| compound | space group | case | method | remark | result | observed |
|---|---|---|---|---|---|---|
| AlGeTe<sub>2</sub> | R-3m, rhombohedral | - | optB86b-vdW | - | energy of formation -0.19 eV/atom | - |
| Rb<sub>2</sub>Ca<sub>2</sub>SbBi | P4mm, tetragonal | uniaxial [100] strain of +3%, laterally clamped | r2SCAN+D4 | without LO-TO splitting | top optical phonon 193 cm-1 | - |
| BaRhO<sub>6</sub>I | P312, trigonal | [11-20], [0001] shear strain component = +4.5% | HISS+SOC | - | calculated band gap 4.30 eV | - |
| LaZr<sub>2</sub>Ir<sub>2</sub> | I4/mmm, tetragonal | pressurized to 1 GPa | PET-MAD-S 1.6 (machine-learned potential) | - | lowest optical phonon at the zone centre (negative if imaginary) 60.51 cm⁻¹ | - |
| In4Se3S | Cm | - | HSE06+D3(BJ) | - | calculated smallest direct gap 1.274 eV; hole mass (harmonic mean over directions) 0.265 m_e; shear modulus (Hill average) 18.76 GPa; Young's modulus (Hill average) 47.38 GPa; Poisson's ratio (Hill average) 0.263 | - |
| rock-salt NbC | - | uniaxial [111] strain of +2.25%, laterally clamped | MEAM (force field) | without LO-TO splitting | top optical phonon 530 cm-1 | unstrained NbC (Fm-3m): zone-centre TO phonon 17 THz (zone-centre optical mode, TO and LO not distinguished) |
| Sn<sub>3</sub>GeS<sub>2</sub>Se<sub>6</sub> | P3m1, trigonal | - | DFT (r2SCAN) | - | mean electron mass 0.48 m_e | - |
| CsK2Co3Se6 | C2/m | - | PBEsol+U | - | hole mass (harmonic mean over directions) 0.428 m_e; energy of mixing from KCoSe2 and CsCoSe2 in the R-3m structure 8.635 meV/atom | - |
| CsRb<sub>2</sub>BiF<sub>6</sub> | R3, rhombohedral | - | SevenNet-0 (machine-learned potential) | without LO-TO splitting | top optical phonon 417 cm-1 | - |
| In<sub>3</sub>Al<sub>2</sub>Sb<sub>2</sub>As<sub>3</sub> | R3m, rhombohedral | uniaxial [1-100] strain of +2%, laterally clamped | DFT (r2SCAN) | - | lowest optical phonon at the zone centre (negative if imaginary) 30.93 cm⁻¹ | - |
| ordered Cd<sub>0.5</sub>Hg<sub>0.5</sub>Se | P3m1, trigonal | - | DFT (r2SCAN) | - | lattice constant a 4.357 Å; lattice constant c 14.22 Å; density 6.690 g/cm³; mean distance to the nearest neighbour 2.665 Å | - |
| Ba<sub>3</sub>WO<sub>6</sub> | C2/m, monoclinic | - | HSE06+BSE | - | binding energy of the lowest direct exciton 0.936 eV; energy of the lowest bright exciton 3.964 eV; refractive index at 589 nm with excitons 2.201 | - |
| alpha-Li<sub>3</sub>BN<sub>2</sub> | - | pressurized to 15 GPa | DFT (PBEsol) | - | change in volume -14.67 % | - |
| CeSH | P63/mmc | on the lattice of CeSeH | DFT (PBEsol) | - | mean distance to the nearest neighbour 2.521 Å; mean distance from the S site to its 12 nearest neighbours 2.995 Å | - |
| Sb<sub>2</sub>S<sub>2</sub>Se | R-3m, rhombohedral | - | rVV10 | doubtful: the gap is so narrow that the bands may be inverted | hole mass (harmonic mean over directions) 0.351 m_e | - |
| Fe<sub>3</sub>Co<sub>4</sub>Ga | P4/mmm, tetragonal | - | DFT (r2SCAN) | - | volume 11.5 Å³/atom | - |
| Mn2CoGa | F-43m | +2.4% biaxial strain in the (001) plane | DFT (r2SCAN) | - | density of states within about 0.2 eV of the Fermi level 0.286 states/eV per atom; mean Fermi velocity 5.944 10⁵ m/s; spin polarisation near the Fermi level 51.31 %; largest spin moment on one atom 3.679 μB; energy relative to the unstrained cell 3.698 meV/atom; mean in-plane stress, positive in tension 2.076 GPa | - |
| PtSi<sub>2</sub> | Fm-3m, cubic | - | RPA@r2SCAN | - | energy of formation -0.35 eV/atom | - |
| RbFeIrAs2 | I-4m2 | - | HSEsol | doubtful: it relaxed to a cell whose proportions differ from the given one's by over 8% | calculated band gap 0.00 eV | - |
| Ag2La3In | P4/mmm | - | BEEF-vdW | doubtful: it includes the strain energy of another functional's geometry | energy of formation -0.35 eV/atom | - |
| MgRh<sub>2</sub>Ga | Fm-3m, cubic | - | PET-OMat-S (machine-learned potential) | - | volume 14.3 Å³/atom | - |
| Ti3Ge4Si2 | C222 | - | DFT (r2SCAN) | - | calculated band gap 0.00 eV | - |
| AgZnAsSe<sub>4</sub> | I-4, tetragonal | - | r2SCAN+D3(BJ)-ATM | - | lowest optical phonon at the zone centre (negative if imaginary) 45.88 cm⁻¹ | - |
| MgY<sub>2</sub>HfO<sub>6</sub> | R-3, rhombohedral | - | DFT (PBEsol) | - | energy of formation -3.36 eV/atom | - |
| Sc<sub>2</sub>NiAl | P4/mmm, tetragonal | constrained to the Sc<sub>2</sub>NiIn lattice | DFT (r2SCAN) | - | density of states within about 0.2 eV of the Fermi level 0.588 states/eV per atom | - |
| Mg3RhGa2 | Immm | -2% uniaxial strain along [100] | DFT (r2SCAN) | - | longest distance from Rh to its first shell of neighbours 2.718 Å | - |
| Mn<sub>8</sub>B<sub>3</sub>C | P422, tetragonal | - | MACE-MPA-0 (machine-learned potential) | - | shear modulus (Hill average) 159.1 GPa; Young's modulus (Hill average) 388.9 GPa; elastic constant C11 463.3 GPa; elastic constant C12 112.5 GPa; elastic constant C13 139.8 GPa; elastic constant C33 391.6 GPa | - |
| CaTiIr | P4/nmm, tetragonal | - | DFT (PBEsol) | - | elastic constant C33 71.62 GPa; elastic constant C44 16.60 GPa; Drude plasma energy (mean over directions) 2.992 eV; Drude plasma energy (in the basal plane) 3.435 eV; Drude plasma energy (along c) 1.801 eV; resistivity times mean free path, ρλ (mean over directions) 14.57 10⁻¹⁶ Ω m² | - |
| Ba<sub>3</sub>Ga<sub>3</sub>Ge<sub>2</sub>SbO<sub>14</sub> | P321, trigonal | - | DFT (PBEsol) | - | lowest optical phonon at the zone centre (negative if imaginary) 71.61 cm⁻¹; mean electronic relative permittivity 3.642; long-wavelength refractive index (mean over directions) 1.908; birefringence (extraordinary less ordinary index) 0.014 | - |
| Ge<sub>3</sub>Si<sub>2</sub>C | P3m1, trigonal | ε<sub>biax</sub> = +1% in the (10-10) plane, all other strains zero | DFT (PBEsol) | - | calculated band gap 0.00 eV | - |
| Ba<sub>3</sub>Ti<sub>2</sub>S<sub>7</sub> | I4/mmm, tetragonal | - | DFT (PBEsol) | - | elastic constant C33 115.7 GPa; elastic constant C44 23.72 GPa; Poisson's ratio (Hill average) 0.299; longitudinal speed of sound in a polycrystal 5.040 km/s; transverse speed of sound in a polycrystal 2.696 km/s; elastic Debye temperature 314.0 K | - |
| AgCo2MnN | P4/mmm | - | DFT (LDA) | - | density of states within about 0.2 eV of the Fermi level 1.022 states/eV per atom; spin polarisation near the Fermi level -27.24 %; largest spin moment on one atom 1.942 μB | - |